{"formula": "rhombohedral Mn3Br8", "sg": "No. 166", "xc": "r2SCAN+rVV10", "volumetric mass density [g/cm3]": 4.55, "cohesive energy of the solid [eV atom⁻¹]": 3.02, "D(E_F) [per eV per atom]": 0.688}